## amorphous In-Ga oxide (In:Ga = 3:1), In atom (neighbours O at 2.04, 2.09, 2.13, 2.19 and 2.37 Å; nearest metal In at 3.24 Å; 2.88 Å from the defect) at interstitial H (charge +1; as a hydroxyl; nearest metals In at 2.5 Å, In at 2.7 Å, In at 2.7 Å, In at 2.9 Å and In at 3.2 Å)
r2SCAN ΔSCF results
remark: not checked against measurements; a learned potential made the glass; without the cell's charged background, about 0.2 eV higher per unit of positive charge
ΔBE(In 3d) relative to the In mean in the defect-free film: 0.29 eV

## low-density a-InGaZnO4 (ρ = 5.53 g/cm³), In atom (with a share of the trapped electrons; neighbours O at 2.14, 2.18 and 2.22 Å; nearest metal In at 3.05 Å; 4.12 Å from the defect) at interstitial H (charge -1; as a hydroxyl; nearest metals Ga at 2.4 Å, Ga at 2.5 Å, Zn at 2.5 Å, Zn at 2.7 Å and In at 2.9 Å)
HSE06 ΔSCF on r2SCAN geometries results
remark: not checked against measurements; a learned potential made the glass; metals trap two of the electrons, and in HSE06 such forms are almost never as stable as charge +1; includes a lasting rearrangement of the glass; without the cell's charged background, about 0.2 eV higher per unit of positive charge
ΔBE(In 3d) relative to the In mean in the defect-free film: -0.24 eV

## amorphous oxide with a metal composition of In:Ga:Zn = 3:1:2, In atom (with a share of the trapped electrons; neighbours O at 2.15, 2.20, 2.24, 2.25 and 2.27 Å; nearest metal In at 3.13 Å; 1.78 Å from the defect) at an O vacancy (charge 0; the missing O was bonded to 3 In; nearest metals In at 1.8 Å, In at 1.8 Å, In at 2.1 Å, Ga at 3.6 Å and Zn at 3.7 Å)
r2SCAN ΔSCF results
remark: not checked against measurements; a learned potential made the glass
ΔBE(In 3d) relative to the In mean in the defect-free film: -0.08 eV

## CuAu-I ordered InGaAs2 (P-4m2), Ti on Ga's site, In and Ga in alternate (001) planes (the real alloy is mostly random), charge +1, atom: In with 4 As at 2.62 to 2.67 Å, 4.2 Å from the defect
PBEsol ΔSCF on r2SCAN geometries results
remark: such values missed their lab check, which had only other elements; one k-point can split like atoms by about 0.3 eV
In 3d core-level shift relative to the perfect crystal: 0.21 eV

## amorphous In2O3, In atom (with a share of the trapped electrons; neighbours O at 2.18, 2.22, 2.24, 2.32 and 2.36 Å; nearest metal In at 2.90 Å; 6.36 Å from the defect) at interstitial H (charge -1; as a hydroxyl; nearest metals In at 2.7 Å, In at 2.9 Å, In at 2.9 Å, In at 3.0 Å and In at 3.2 Å)
HSE06 ΔSCF on r2SCAN geometries results
remark: not checked against measurements; a learned potential made the glass; the structure isn't a minimum in HSE06; it may ionize in a larger cell; metals trap two of the electrons, and in HSE06 such forms are almost never as stable as charge +1; includes a lasting rearrangement of the glass; without the cell's charged background, about 0.2 eV higher per unit of positive charge
ΔBE(In 3d) relative to the In mean in the defect-free film: -0.31 eV

## amorphous HfO2 on amorphous In2O3, In atom (bonded to 5 O at 2.05 to 2.26 Å; 2.8 Å from the defect's centre; 2.4 Å into the amorphous In2O3 from the interface) at an O vacancy with added NH (charge +4; 1.3 Å into the amorphous In2O3 from the interface) in a stack
HSE06 ΔSCF results
remark: atoms' shifts narrowly missed their lab check; one small model of the interface; includes a wider rearrangement of the stack; atoms move off their sites; the passivant doesn't stay bonded at the defect
E_B(In 3d, with defect) − E_B(In 3d, same atom without defect): 0.73 eV

## amorphous oxide with a metal composition of In:Ga:Zn = 2:1:3, In atom (with a share of the trapped electrons; neighbours O at 2.19, 2.31, 2.38 and 2.46 Å; nearest metal Zn at 3.14 Å; 3.68 Å from the defect) at interstitial H (charge -1; as a hydroxyl; nearest metals In at 2.5 Å, Zn at 2.7 Å, In at 2.8 Å, In at 2.8 Å and In at 3.1 Å)
HSE06 ΔSCF on r2SCAN geometries results
remark: not checked against measurements; a learned potential made the glass; it may ionize in a larger cell; metals trap two of the electrons, and in HSE06 such forms are almost never as stable as charge +1; includes a lasting rearrangement of the glass; without the cell's charged background, about 0.2 eV higher per unit of positive charge
ΔBE(In 3d) relative to the In mean in the defect-free film: -0.76 eV

## a-SiO2-coated a-InGaZnO4, In atom (bonded to 6 O at 2.11 to 2.26 Å; 2.5 Å from the defect's centre; 6.5 Å into the amorphous InGaZnO4 from the interface) at an O vacancy with added H (charge +3; 6.3 Å into the amorphous InGaZnO4 from the interface) in a stack
r2SCAN ΔSCF on HSE06 geometries results
remark: atoms' shifts narrowly missed their lab check; one small model of the interface; includes a wider rearrangement of the stack; atoms move off their sites; the passivant doesn't stay bonded at the defect
In 3d binding energy shift relative to the average inside the defect-free amorphous InGaZnO4: 0.86 eV

## amorphous oxide with a metal composition of In:Ga:Zn = 3:1:1, In atom (neighbours O at 2.07, 2.07, 2.12, 2.16 and 2.23 Å; nearest metal In at 3.07 Å; 2.5 Å from the defect) at an O vacancy (charge +2; the missing O was bonded to 2 In, 1 Ga and 1 Zn; nearest metals Zn at 2.1 Å, In at 2.5 Å, In at 2.5 Å, Ga at 2.7 Å and In at 3.5 Å)
LAK ΔSCF on r2SCAN geometries results
remark: not checked against measurements; a learned potential made the glass; includes a lasting rearrangement of the glass; without the cell's charged background, about 0.2 eV higher per unit of positive charge
ΔBE(In 3d) relative to the In mean in the defect-free film: 0.08 eV

## amorphous In-Ga oxide (In:Ga = 1:1), In atom (neighbours O at 2.12, 2.13, 2.15, 2.22 and 2.26 Å; H at 1.83 Å; nearest metal Ga at 3.06 Å; 1.83 Å from the defect) at interstitial H (charge -1; as H on metal; nearest metals In at 1.8 Å, Ga at 2.3 Å, Ga at 2.9 Å, In at 3.0 Å and Ga at 3.2 Å)
HSE06 ΔSCF on r2SCAN geometries results
remark: not checked against measurements; a learned potential made the glass; usually not the lowest form at this charge; without the cell's charged background, about 0.2 eV higher per unit of positive charge
ΔBE(In 3d) relative to the In mean in the defect-free film: -0.84 eV

## amorphous oxide with a metal composition of In:Ga:Zn = 4:1:1, In atom (with a share of the trapped electrons; neighbours O at 2.16, 2.22, 2.25, 2.27 and 2.61 Å; nearest metal In at 2.73 Å; 5.83 Å from the defect) at an O vacancy holding one H (charge -1; as H on metal; the missing O was bonded to 3 In and 1 Zn; nearest metals Zn at 1.6 Å, In at 2.1 Å, In at 2.2 Å, In at 3.6 Å and In at 3.7 Å)
LAK ΔSCF on r2SCAN geometries results
remark: not checked against measurements; a learned potential made the glass; it may ionize in a larger cell; metals trap two of the electrons, and in HSE06 such forms are almost never as stable as charge +1; includes a lasting rearrangement of the glass; without the cell's charged background, about 0.2 eV higher per unit of positive charge
ΔBE(In 3d) relative to the In mean in the defect-free film: -0.17 eV

## amorphous In-Ga-Zn oxide (In:Ga:Zn = 4:2:3), In atom (neighbours O at 2.09, 2.14, 2.16, 2.16, 2.29 and 2.33 Å; nearest metal Zn at 2.99 Å), defect-free, quenched sample 3
LAK ΔSCF on r2SCAN geometries results
remark: not checked against measurements; a learned potential made the glass
ΔBE(In 3d) relative to the In mean in the defect-free film: -0.42 eV